First-principles data

RPBE//r²SCAN+rVV10 predicts that the reaction 1/2 S2(g) → S(surface) on CoSi2(111) with an Si-Co-Si surface trilayer, originally bare, with an adsorbed S density of 3.6 atoms nm⁻² (1.10 nm^2 surface supercell) (remark: not checked against measurements; a rebuilt layer, which a real surface needn't reach) has a mean ΔE_rxn from zero up to this coverage of -1.54 eV and a mean energy of reaction for raising the coverage from 0.9 per nm² to this value of -1.56 eV.

DFT (PBEsol) gives the band of the O-H stretch of weakly hydrogen-bonded OH bonded to Si (the lower in wavenumber of 2 such; one mode per cell) at the reacting site after the step Sn-O-H* + HfCl4 → Sn-O-HfCl3* + HCl (earlier: SnCl4 binds at O-H and loses Cl as HCl, then H2O replaces the grafted group's Cl with OH, releasing HCl (three times)) on alpha-cristobalite SiO2 (101) surface carrying 4.9 × 10¹⁴ single silanols/cm² (supercell cross-section 1.6 nm²) (remark: such values missed their lab check in r2SCAN+rVV10; the product may have lower forms) a harmonic frequency ω of 3527 cm^-1.

DFT (r2SCAN) predicts that a Ga atom (bonded to 4 O at 1.83 to 1.87 Å) (the 2nd highest in coupling of 3 such) in amorphous Ga-Zn oxide (Ga:Zn = 5:1) (defect-free, quenched sample 4) (remark: such values missed their lab check; a learned potential made the glass) has a ⁷¹Ga NMR quadrupolar coupling parameter C_Q of 12.6 MHz and an asymmetry parameter of the nuclear quadrupole interaction of 0.38.

r²SCAN+rVV10//rev-vdW-DF2 predicts that adsorbed Rh(C2H4)2(acac) on rhodium (111) carrying 6.4 CH3/nm² (1.57 nm² cell, acac: acetylacetonate) (remark: the same calculation in rev-vdW-DF2 missed its lab check on clean surfaces; it may split as it lands; the slab's lower magnetic state isn't used; it binds differently on the clean surface) has an adsorption energy relative to that on the clean surface (positive = destabilized) of 2.08 eV.

r²SCAN ΔSCF on r²SCAN+rVV10 geometries gives an S atom (bonded to H and C, and to Si of the surface) of intact adsorbed EtSH on bare Si(111), with adatoms and rest atoms (2×2) (coverage 0.65 per nm²) (remark: not checked against measurements; the real surface's full reconstruction is left out; at best metastable, as a reacted form is lower) an initial-state part of the S 2p3/2 shift (relative to S bonded to H and C in gaseous EtSH) of 2.82 eV.

rev-vdW-DF2 gives the reaction HfH(NH2)F* → HfHF* + NH2* on Hf/N-terminated HfN(100) (remark: this method puts whole depositions too far uphill) a reaction energy E_rxn, non-interacting separate adsorbates of 0.79 eV.

BEEF-vdW on rescaled rev-vdW-DF2 geometries predicts that the Si-terminated hexagonal MoSi2(10-11) surface with one Si atom 2.7 Å below it replaced by Mg (remark: the same calculation in rev-vdW-DF2 missed its lab check on pure metals) has a substitution energy of Mg for Si relative to bulk Mg and bulk Si of 1.25 eV and a ΔE_seg (this site minus the equivalent site at 4.5 Å depth) of -0.12 eV.

DFT (PBEsol) predicts that the band of the rock of BH2 bonded to B and N (one mode per cell) at the reacting site after the step N-H* + B2H6 → N-B2H5* + H2 on β-Si3N4(0001) with 6.0 NH2 and 6.0 NH per nm² (1.5 nm² cell) (remark: not checked against measurements; the product may have lower forms; rough, from few k-points) has a per-cell infrared absorption intensity summed over x and y in the surface plane of 74 km/mol.

rev-vdW-DF2 predicts that the band of the Hf-O stretch of OH bonded to three Hf (mixed with the symmetric Hf-O stretch of OH bonded to two Hf; the higher in wavenumber of 2 such; one mode per cell) at the reacting site before the step O-H* + O-HfCl3* → (O)2HfCl2* + HCl (earlier: HfCl4 binds at O-H and loses Cl as HCl; one surface proton had also moved) on hydroxylated monoclinic HfO2(001) (bridging OH density 7.6 nm⁻²) (supercell cross-section 1.1 nm²) (remark: such values missed their lab check in r2SCAN+rVV10; less sure, as it couples to atoms that were held) has a harmonic frequency ω of 494 cm^-1.

rev-vdW-DF2 gives SiH3SiH2 on the Si-terminated (10-12) surface of TaSi2 precovered with 9.2 Cl/nm² (cell cross-section 1.53 nm^2) (remark: this method missed its lab check on clean surfaces; the surface itself rearranges; the layer rearranges into a higher form than its reference, and a lower one may exist; the layer has a lower arrangement that the search missed; may include a further rebuilding of the surface; the layer is metastable; the clean surface was searched harder than the layer) an adsorption energy relative to that on the clean surface (positive = destabilized) of 2.01 eV.

r²SCAN with half a core hole predicts that an O atom (of a hydroxyl; neighbours In at 2.20 Å (which has 5 O), In at 2.22 Å (5 O), In at 2.40 Å (6 O); H at 1.003 Å; 1.0 Å from the defect) at interstitial H (charge +1; as a hydroxyl; nearest metals In at 2.6 Å, Ga at 2.7 Å, In at 2.7 Å, In at 2.8 Å and In at 2.8 Å) in a-InGaZnO (In:Ga:Zn = 3:1:1) (convolved with a 1 eV broadening function, energies calibrated on the observed peak of ZnO) (remark: such values missed their lab check; a learned potential made the glass) has an O K-edge absorption onset at a cross section of 0.25 Mb of 532.51 eV, an E_centroid (O K-edge XAS, 528–548 eV) of 539.89 eV, an O K-edge XANES peak energy (peak 1 of 4) of 534.1 eV, a hν at the 2nd of 4 O K-edge absorption maxima of 535.8 eV, an energy of the 3rd of 4 absorption maxima at the oxygen K edge of 541.0 eV and an O K-edge NEXAFS peak position (4th of 4) of 546.1 eV.

rev-vdW-DF2 predicts that SiH3Cl* dissociation to SiH3* + Cl* over Si-precovered, Si-terminated tetragonal WSi2(112) (14.5 adatoms/nm²) (cell cross-section 1.24 nm^2) (remark: not checked against measurements; the surface itself rearranges; the layer rearranges into a lower form than its reference; an adsorbed state may be short-lived; the search may have missed a lower arrangement of the layer) has a reaction energy E_rxn, non-interacting separate adsorbates of -1.30 eV.

RPBE on r²SCAN geometries predicts that In_Al in cubic RuAl in Pm-3m (element-rich limits at μi = μi(pure element) or where a vacancy formation energy reaches zero, other compounds neglected) (remark: not checked against measurements) has an In impurity formation energy in the Ru-rich limit, referenced to bulk In of 0.85 eV and an In impurity formation energy in the Al-rich limit, referenced to bulk In of 2.12 eV.

PBEsol on r²SCAN+rVV10 geometries gives a wurtzite ZnO(0001) capacitor with Hf(0001) electrodes under short-circuit boundary conditions (t = 8 cation planes, hcp Hf with in-plane lattice set to the film's, uniformly polarized) (remark: the same calculation in r2SCAN+rVV10 missed its lab check; an interface reacted; sensitive to the k-mesh; a band edge is near the Fermi level in r2SCAN+rVV10, so carriers may spill into the film; includes any change in the interface's bonding) an n-type Schottky barrier for P away from the electrode relative to P toward it of -0.22 eV.

r²SCAN+rVV10 predicts that RuCp2 adsorbed on Ge(100)-(2×1), with one SH and one H on each dimer, and every SH on the same side of the row (molecularly adsorbed at 0.78 per nm²) (remark: not checked against measurements) has an adsorption energy (negative if bound) of -0.72 eV.

PW6B95-D3(BJ)//ωB97X-D3(BJ) predicts that the gas-phase oxidative addition MoHCp(CO)2 + CH3CH2I → MoH(C2H5)CpI(CO)2 (remark: the same calculation in ωB97M-V missed its lab check on activation energies; backside and radical paths weren't searched) has a 298 K activation enthalpy for the singlet channel measured from the separated-reactant asymptote of 15.0 kJ/mol.

LAK on r²SCAN geometries gives an O atom (bonded to 1 In and 2 Ga; 2.79 Å from the defect) at an O vacancy with one H 2.6 Å away (charge -1; as H on metal; the missing O was bonded to 1 In, 1 Ga and 2 Zn; the metals nearest to the vacant site are Ga at 1.6 Å, In at 1.7 Å, Zn at 2.2 Å, Zn at 2.3 Å and Zn at 3.6 Å) in amorphous In-Ga-Zn oxide (In:Ga:Zn = 2:1:1) (remark: such values missed their lab check; a learned potential made the glass; metals trap two of the electrons, and in HSE06 such forms are almost never as stable as charge +1) a C_Q (e²qQ/h) of ¹⁷O of 3.72 MHz.

r²SCAN + Kubo-Greenwood on PBEsol geometries predicts that amorphous Ru60Si15O25 (a-Ru60Si15O25) (melt-quenched, static structure) (remark: this method missed its lab check on glasses; its elements have begun to separate, so it may depend on the cell's size; not fully relaxed; a learned potential made the glass) has a residual electrical resistivity ρ_res of 199 μΩ-cm.

PBE0-D3(BJ)/SMD//B3LYP-D4 gives the aqueous cleavage of the Zn-O bond of Zn(OH)(H2O)2-OZn(OH)(H2O)2 (a cluster model of an oxide of In, Ga, Zn or Sn, such as IGZO or ITO) by HBr (3 further explicit waters, etchant at 1 mol/L, its parts already together, an alternative to the lowest path found, a path on which the metal first binds the new group) (remark: this method missed its lab check; rough, as a constrained structure stands in for a saddle; the metal has fewer neighbors than in many solids, so may react far more easily than its film; the metal may hold too few waters; ωB97M-V's barriers on metals are below measured ones; forms with a further bridge, which can be much lower, were left out) an activation free energy at 25 °C (largest rise from the reactants or any earlier minimum) of 46.7 kJ/mol.

rev-vdW-DF2 on r²SCAN+rVV10 geometries gives the reaction W-O + H2O → W-OH + H-O of one molecule with one W-O bond in amorphous WO3 (at one 1.84 Å bond picked for a low product, with the attacked W bonded to 4 O, and the leaving O to 2 W at an angle of 122° to the bond) (remark: the same calculation in r2SCAN+rVV10 missed its lab check on reaction energies; a learned potential made the glass; its cells are open ones, with large voids; the search is unsure in glasses with a metal) an E(product) − E(empty glass) − E(free molecule) of -1.23 eV.

PBEsol on HSE06 geometries gives Au_Si in 4H-SiC (4H polytype, charge +1, spin 1, on the hexagonal site of Si, about Cs symmetry, nucleus: C with 3 Si at 1.86 Å and 1 Au at 2.12 Å, 3.47 Å from the atom with the most spin) (remark: the ground state is unsure) a ¹³C Fermi contact term a of 11.9 MHz, a b(¹³C) (where A∥ = a + 2b) of 13.5 MHz and a spin-up minus spin-down electron count in the atom's Voronoi cell of 0.320 electrons.

r²SCAN ΔSCF on HSE06 geometries predicts that an O atom (bonded to 2 Al at 1.70 to 1.77 Å with an angle of 133°; 2.2 Å from the defect's centre; 2.2 Å into the amorphous Al2O3 from the interface) at an O vacancy (charge 0; 0.4 Å into the amorphous Al2O3 from the interface) in a stack of amorphous Al2O3 on amorphous InGaZnO4 (remark: atoms' shifts narrowly missed their lab check; one small model of the interface; includes a wider rearrangement of the stack; not converged with the cell's size) has a core-level shift (CLS) of O 1s from its mean binding energy inside the pristine (defect-free) amorphous Al2O3 of -0.99 eV.

hybrid DFT (HSE06) predicts that Ge_Al-Li_Al in wurtzite AlN (global-minimum configuration found for each charge state) (remark: the spin is unsure; its two charges lie on unlike sites or axes; not checked against measurements) has a (0/1+) CTL above the VBM of 0.64 eV, a pressure coefficient of the (+1/0) transition level relative to the valence band maximum of -8 meV/GPa and a rate of change with pressure of EC − ET for the (+1/0) level of 51 meV/GPa.

LDA on r²SCAN+rVV10 geometries gives (001)-oriented polar orthorhombic Hf0.5Zr0.5O2 (space group Pca2_1) between short-circuited titanium-terminated TiN(111) electrodes (8 cation planes thick, ordered alloy, rock-salt TiN strained to fit the film, single domain, polarization counted from cubic fluorite, with Al in place of all the outermost cations and 1/2 O removed for each outermost cation at its top interface, polarized away from the top interface) (remark: not checked against measurements; the film became distorted at an interface) an electric field across the film thickness (negative when opposing the polarisation) of -6.1 MV/cm.

DD-RSH-CAM gives Ir_Sc in C-type Sc2O3 (8a site, CN = 6 (O), d_avg = 2.12 Å) (remark: spin-orbit coupling matters here, and is left out; less sure for a partly filled d or f shell; the host's gap may be too wide) a (1-/0) CTL above the VBM of 5.61 eV, a (1-/0) CTL below the CBM of 1.66 eV, a (3-/1-) CTL above the VBM of 5.87 eV, a (3-/1-) CTL below the CBM of 1.40 eV, a (4-/3-) CTL above the VBM of 6.05 eV and a (4-/3-) CTL below the CBM of 1.23 eV.

DFT (r2SCAN) gives near-interfacial V_O in an amorphous La2O3/SiO2 bilayer, both layers amorphous (depth in a-SiO2 = 6.0 Å, relative to interface 1) (remark: one site in one model; shallow levels aren't counted) a thermodynamically stable charge state for all Fermi levels in the gap of amorphous La2O3 of 0.00 e.

DFT (r2SCAN) predicts that Pd at the Σ5 (001) twist grain boundary in fcc Cu (lowest-energy site, one solute atom per 0.64 nm²) has a d_min(Pd-Cu) at the Pd solute of 2.64 Å, a net Bader charge of the Pd solute of -0.36 e and a V_Voronoi of the Pd solute of 13.5 Å³.

hybrid DFT (HSE06) gives La on Zr's site next to Ta on Hf's site in HfZrO4 in Pc (polar orthorhombic phase, Hf and Zr in alternate (001) planes, charge +1, spin 1/2, about C1 symmetry, nucleus: Hf with 7 O at 2.02 to 2.28 Å, 4.02 Å from the atom with the most spin) (remark: a lower, rearranged state exists; the isotropic part lacks core polarization) a hafnium-177 hyperfine interaction tensor eigenvalue closest to zero of 9.63 MHz, a hafnium-177 hyperfine interaction tensor eigenvalue with the middle absolute value of 9.86 MHz and a ¹⁷⁷Hf A-tensor eigenvalue of largest magnitude of 25.0 MHz.

DFT (PBEsol) predicts that a MgO/ZnO superlattice (rock salt, (110) orientation) (alternating 1 and 1 cation planes, zero stress) (remark: not checked against measurements) has an energy ΔE relative to a phase-separated mixture of 0.5 MgO (B1) and 0.5 ZnO (B4) of 95.8 meV per formula unit.

harmonic transition-state theory on r²SCAN+rVV10//rev-vdW-DF2 predicts that the reaction chd* → cyclo[CH2CHCHCHCHCH]* + H* on Ru(0001) precovered with 1.3 cod per nm² (1.59 nm² cell, chd: 1,3-cyclohexadiene, cod: 1,5-cyclooctadiene) (remark: the same calculation in rev-vdW-DF2 missed its lab check on clean surfaces' barriers; any barrier to entering the layer is left out; may be too fast, as any rise to the separated fragments isn't counted) has a log10 of the probability of reaction per impinging gas molecule at 300 °C, provided the layer does not block it of 0.0.

HISS predicts that F_O-V_Ga in β-Ga2O3 (with the Ga site 4-coordinated by O (⟨d⟩ = 1.84 Å) and the O site 3-coordinated by Ga (⟨d⟩ = 1.91 Å), net spin moment 1 μ_B at q = -1, 0 μ_B at q = -2, q = -2 metastable) (remark: such values missed their lab check) has a Franck–Condon shift dFC in charge state -1, from the geometry of charge state -2 of 1.40 eV, a Huang–Rhys factor for lattice relaxation after the charge-state change -2 → -1, evaluated in charge state -1 of 34, an effective vibrational energy ħΩ of the charge -1 state along the -1/-2 configuration coordinate of 37 meV, a Franck–Condon shift dFC in charge state -2, from the geometry of charge state -1 of 1.43 eV, a Huang–Rhys factor for lattice relaxation after the charge-state change -1 → -2, evaluated in charge state -2 of 32 and an effective vibrational energy ħΩ of the charge -2 state along the -1/-2 configuration coordinate of 40 meV.

PBE0-D3(BJ)//ωB97X-D3(BJ) gives the gas-phase oxidative-addition pathway from RhH(CO)3 + SiHCl3 to RhH2(SiCl3)(CO)3 (remark: the same calculation in ωB97M-V missed its lab check on transition metals' reaction enthalpies) a ΔH_rxn at 298 K of -73.6 kJ/mol.